Crystal  Symmetry  System  Functional  Remark  Result
vacuum-separated HfO$_2$ (001) slab containing 6 cation layers and constructed from the monoclinic structure (space group P21/c)  -  bare slab subjected to a biaxial strain of +1.5%  PBEsol on r²SCAN+rVV10 geometries  not checked against measurements  surface energy σ (mean of both faces, relative to the equally strained crystal) 1.7 J/m^2; excess energy over the strain-free bulk monoclinic polymorph (P21/c) 508.3 meV per cation; E$_{bulk}$(parent crystal, same strain) − E$_{bulk}$(monoclinic P21/c, unstrained) 19.6 meV per cation; abs(E$_{vac}$(top face) − E$_{vac}$(bottom face)) 0.00 eV
CuAu-ordered GaAlAs$_2$  P$\bar{4}$m2, tetragonal  silver interstitial defect, chemically ordered alloy  HSE  a lower state may be missing; the guest may have taken a host atom's site; this method missed its lab check  lowest stable defect charge state -1 e
HfO2/SiO2 on Si(110)  -  Hf atom (bonded to 6 O at 1.97 to 2.26 Å; bonded to the added O; 0.3 Å into the amorphous SiO2 from the SiO2/HfO2 interface nearest the channel's lower face) at interstitial O (charge -2; 0.8 Å into the amorphous HfO2 from the SiO2/HfO2 interface nearest the channel's lower face) in a stack  HSE06 ΔSCF  atoms' shifts narrowly missed their lab check; one small model of the interface; includes a wider rearrangement of the stack; without the defect, a final state kept from drawing electrons into an empty level; a final state kept from drawing electrons into an empty level; the frozen core made Hf's shifts 21% too large in test molecules  Hf 4f core-level shift relative to the same atom in the defect-free structure -0.78 eV
*CHC(O)CC(C)O + *O → *CC(O)CC(C)O + *OH on Mo(321)  -  -  harmonic transition-state theory on optB88-vdW//rev-vdW-DF2  the same calculation in rev-vdW-DF2 missed its lab check on barriers  log10 of the forward reaction rate per site in s⁻¹ at unit coverages and 200 °C -3.6; log10 of the forward reaction rate per site in s⁻¹ at unit coverages and 300 °C -0.6; log10 of the forward reaction rate per site in s⁻¹ at unit coverages and 400 °C 1.5; log10 of the reverse rate constant in s⁻¹ at 300 °C, per site at unit coverages 6.3
gas-phase reaction Si(NH2)4 → Si(NH2)3 + NH2  -  -  a collision-limit estimate on ωB97M(2)//PBE0-D3(BJ)  not checked against measurements  log10 of the upper limit to the high-pressure-limit rate constant (s⁻¹) at 200 °C -33.4; log10 of the upper limit to the high-pressure-limit rate constant (s⁻¹) at 300 °C -24.1; log10 of the upper limit to the high-pressure-limit rate constant (s⁻¹) at 400 °C -17.6
Cu  Fm-3m  Mn-C pair (Mn on Cu's site and interstitial C), 108-site supercell, 1.86 Å apart, sharing 4 host neighbours, C beside 5 Cu  r²SCAN  -  V$_{rel}$(pair) − ΣV_rel(isolated defects) -1.4 Å3; largest displacement among the host lattice atoms 0.14 Å; Mn Bader charge 0.76 e; d$_{min}$(Mn-Cu) 2.51 Å; distance of the manganese atom from its nominal lattice position 0.10 Å; C Bader charge -1.03 e
pristine Cu$_2$O(111)  -  ordered monolayer of the phosphonic acid C10H6F17O3P (R-PO(OH)2 → RPO3H* + H*, R = 1H,1H,2H,2H-perfluorodecyl, H* on a surface anion)  r²SCAN+rVV10 on rev-vdW-DF2 geometries  not checked against measurements; a non-stoichiometric surface may be more stable; a small difference, which magnifies errors; at one density or more, a proton has passed between the heads, so the equation gives their average form; at one density or more, includes a rearrangement of the surface; at one density or more, protons moved, so the layer isn't quite the equation's product  incremental reaction energy per added molecule (1.61 → 2.15 nm⁻², negative if exothermic) -3.8 eV
bixbyite In2O3  Ia-3  Li on In's site, on the In site with 6 O neighbours at a mean 2.19 Å, net spin 1 μB at charge +1 and 0 μB at charge 0  DD-r²SCAN  the same atoms are lower as another defect; such values missed their lab check  vertical PL energy, conduction band electron captured by the defect at q = +1 1.13 eV; vertical optical transition energy for electron ionization at q = 0 3.17 eV
ZrBr$_4$ on α-cristobalite SiO$_2$(101) with 4.9 single silanols per nm²  -  molecular adsorption, coverage 0.61 nm⁻²  HSE06-D3//r²SCAN+rVV10  the same calculation in r2SCAN+rVV10 missed its lab check  adsorption energy E$_{ads}$ (negative = exothermic) -1.25 eV
one F atom replacing one O atom in amorphous In-Zn oxide (In:Zn atomic ratio 1:5)  -  O site originally coordinated by four Zn atoms at 1.93, 1.99, 2.04 and 2.07 Å  DD-PBE0  a learned potential made the glass; not checked against measurements; one site in one model  transition level (-/+) below E$_c$ -0.85 eV
Si(100)-(2×1), with one Cl on each dimer atom  -  SiH3Cl adsorbed, 1.18 nm² cell  HSE06-D3(BJ)//r²SCAN+rVV10  not checked against measurements  molecular adsorption energy (negative if bound) -0.25 eV
AlB2-type MgB$_2$  -  DFT-r2SCAN optimised crystal structure  HSE  -  Sharvin conductance per unit area through the (0001) plane 0.705 ×10¹⁵ S/m²; Sharvin conductance per unit area through the (10$\bar{1}$0) plane 0.783 ×10¹⁵ S/m²; Sharvin conductance per unit area through the (11$\bar{2}$0) plane 0.781 ×10¹⁵ S/m²; Sharvin conductance per unit area through the (10$\bar{1}$1) plane 0.766 ×10¹⁵ S/m²
gas-phase reaction RuCp2 + SiF(OSiH3)3 → RuCpF + Si(OSiH3)3(cyclo[CHCHCHCHCH])  -  second reactant: a molecular model of a fluoride; surface modeled: silica  transition-state theory with Eckart tunneling on PBE0-D3(BJ)//ωB97X-D3(BJ)  not checked against measurements; in ωB97M-V at 300 °C it's limited by the products' separation, so only an upper bound  log₁₀ of the second-order rate constant (cm³ molecule⁻¹ s⁻¹) in the infinite-pressure limit at 100 °C -58.9; log₁₀ of the second-order rate constant (cm³ molecule⁻¹ s⁻¹) in the infinite-pressure limit at 200 °C -48.0; log₁₀ of the second-order rate constant (cm³ molecule⁻¹ s⁻¹) in the infinite-pressure limit at 300 °C -40.8; log₁₀ of the second-order rate constant (cm³ molecule⁻¹ s⁻¹) in the infinite-pressure limit at 400 °C -35.8
amorphous oxide with a metal composition of In:Ga:Zn = 2:2:1  -  O atom (neighbours Ga at 1.81 Å (which has 4 O), Ga at 1.84 Å (4 O), In at 2.20 Å (6 O); 2.38 Å from the defect) at interstitial H (charge -1; as H on metal; nearest metals In at 1.7 Å, Ga at 2.5 Å, Ga at 2.6 Å, Ga at 3.3 Å and Ga at 3.3 Å)  HSE06 ΔSCF on r²SCAN geometries  not checked against measurements; a learned potential made the glass; the structure isn't a minimum in HSE06; usually not the lowest form at this charge; without the cell's charged background, about 0.2 eV higher per unit of positive charge  O 1s chemical shift in binding energy, referenced to the average of all O sites in the defect-free film -0.01 eV
amorphous Al$_2$O$_3$ with 7.2×10¹⁴ OH/cm²  -  reaction OH* + BuCCH → C6H9* + H2O (BuCCH = 1-hexyne), 1.11 nm² supercell, gas pressure 10 Pa  transition-state theory on ωB97M-V//r²SCAN+rVV10  not checked against measurements; one patch of a glass that a learned potential made; the slab has a lower form  E$_a$ for desorption of the gaseous product (Arrhenius, 250 °C) 1.02 eV; log10(k$_{des}$/s⁻¹) of the gaseous product at 250 °C 6.9
SiO$_2$ layer on Si(001)  -  Si dangling bond (backed by three Si, a model of the Pb1 centre) near the interface, 0.6 Å into the Si from interface 2, total charge 0, reaction: Si• + H2 → Si-H + H  HISS  one path at one site in one model; the products have a lower arrangement; the same calculation in HSE06 missed its lab check  final-state energy relative to the isolated neutral dangling bond and gas-phase H$_2$ 1.07 eV
wz-AlN:Zn,Ti with 25% Zn and 25% Ti as percentages of all cation sites  -  unstressed, one Al$_{24}$Zn$_{12}$Ti$_{12}$N$_{48}$ SQS, +P to −P along the lowest unconstrained path located, 48 f.u. switched  HSE06 on r²SCAN+rVV10 geometries  not checked against measurements; may be too low  polarization reversal barrier 73.7 meV per formula unit
splitting of chemisorbed CH$_3$CHCH$_3$ into adsorbed CH$_3$CHCH$_2$ and a hydrogen adatom on Si-terminated C54-type TiSi$_2$(111)  -  -  RPBE//rev-vdW-DF2  not checked against measurements  reaction energy with each species adsorbed separately 0.62 eV
the reaction MoF3* → MoF2* + F* on Si-terminated Mo5Si3(110)  -  -  harmonic transition-state theory on RPBE//rev-vdW-DF2  -  log10(k$_1$/s⁻¹), forward step, T = 200 °C 11.3; log10(k$_1$/s⁻¹), forward step, T = 300 °C 11.6; log10(k$_1$/s⁻¹), forward step, T = 400 °C 11.8; log10 of the reverse rate constant in s⁻¹ at 300 °C, per site at unit coverages 6.2
surface reaction CH$_2$C(C)CHO_ads → CH$_2$C(C)CO_ads + H_ads on single-crystal Ru(10$\bar{1}$5)  -  -  rev-vdW-DF2  this method missed its lab check  activation energy (E$_a$) relative to the adsorbed reactant state 0.53 eV
cubic Y2O3  Ia-3  vacancy of Y, charge -2, spin 1/2, on the Y site with 6 O at a mean 2.28 Å, about C1 symmetry, nucleus: O with 4 Y at 2.26 to 2.33 Å, 2.79 Å from the atom with the most spin  r²SCAN on HSE06 geometries  this charge is never the stable one  C$_Q$(¹⁷O) -1.55 MHz; atomic spin population (Voronoi partitioning) 0.059 electrons
gaseous MoCl2(OEt)⁻  -  quintet, anion of: dichloro(ethoxo)molybdenum  ωB97M-V//ωB97X-D3(BJ)  -  triplet–quintet electronic energy gap, E(triplet) − E(quintet) 0.48 eV
gas-phase EI fragmentation HO$_2$ + e⁻ → [O$_2$]⁺ + H + 2e⁻  -  parent molecule: hydroperoxyl radical  B2GP-PLYP-D3(BJ)//ωB97X-D3(BJ)  not checked against measurements  thermochemical onset at 0 K 14.04 eV
trigonally bonded (sp²) a-BN  -  one NH3 molecule  PBE0-D3(BJ) on r²SCAN+rVV10 geometries  not checked against measurements; the glass is a bond-switching model; for the intact gas, which may also react with the glass; in some cells a lower path may be missing, or the barrier is only a lower bound for its path, or one of the path's saddles is unconfirmed, so the barrier may be too low  energy barrier for permeation from the gas phase to the highest saddle point on the most favourable path through the glass, median across 5 simulation cells 2.34 eV